Within r2SCANh, wurtzstannite Cu2Se4SiZn is found to have a magnetic moment of 0.0 Bohr magnetons per atom.

Within Boltzmann equation in PET-MAD, on a structure that the potential relaxed and DFT didn't, NY [Fm-3m, no. 225] (temperature: 300) is found to have a relative weight of the Wigner coherence term in κ_lat at room temperature (BTE with an ML interatomic potential) of 0.95 %, a 4ph share of the total scattering rate of heat-carrying phonons at room temperature (phonon BTE with an ML potential) of 7.8 %, a phonon mean free path at which the normalized cumulative κL reaches 0.5 (BTE with an MLFF, T = 300 K) of 36.3 nm, a lattice thermal conductivity κa at room temperature (Boltzmann transport, ML potential) of 16.68 W m⁻¹ K⁻¹, a MLIP-BTE κl ∥ b at room temperature of 16.68 W m⁻¹ K⁻¹ and a lattice contribution to the c-axis thermal conductivity at room temperature from Boltzmann transport theory with a machine learning potential (MLP) of 16.68 W m⁻¹ K⁻¹.